First-principles data

| formula | symmetry | functional | result | experimental value |
|---|---|---|---|---|
| BCa2N2 | I4/mmm, no. 139 | DFT (r2SCAN) | largest local moment 0.08 Bohr magnetons; magnetization 0.13 T; absolute spin polarisation at the Fermi level 20 % | - |
| AsCsO6W | Fddd, no. 70 | PBE0 | net magnetic moment μ 0.00 μB per atom | - |
| LiLu2CuSe4 | P21/m | r2SCAN+D4, averaged at 300 K | average hole effective mass 0.91 m_0 | - |
| NbO6Sr2Tl | R-3, no. 148 | hybrid DFT (HSE06) | calculated direct band gap 4.12 eV; density 6.78 g/cc; formation energy with respect to competing phases 12 meV per atom | - |
| iodine bromide | Cmcm, no. 63 | r2SCAN+rVV10 | formation energy from the elements -0.07 eV/atom | IBr (Cmc21): formation enthalpy -10.5 kJ/mol (298 K) |
| rubidium stannate | Cmcm, no. 63 | DFT (r2SCAN) | density 4.88 g/cc; formation energy with respect to competing phases -43 meV per atom; cohesive energy per atom 3.97 eV/atom | - |
| CaGa2I4 | C2/m, no. 12 | r2SCAN+rVV10 | formation energy from the elements -0.96 eV/atom | - |
| BiCaNaSe3 | Cm, no. 8 | r2SCAN+rVV10 | net magnetic moment μ 0.00 μB per atom | - |
| SnSr | Cmcm, no. 63 | DFT (r2SCAN) | net magnetic moment μ 0.00 μB per atom | - |
| AgHg2AsI2 | I-42d | r2SCAN+D4 | formation energy from the elements -0.21 eV/atom | - |
| cupric sulfide | P-6m2, no. 187 | DFT (r2SCAN) | formation energy from the elements -0.28 eV/atom | CuS (hexagonal, P63/mmc): formation enthalpy -53 kJ/mol |
| AsSY2 | R-3m, no. 166 | r2SCAN, from the optical spectrum | plasma frequency of the Drude term 5.00 eV | - |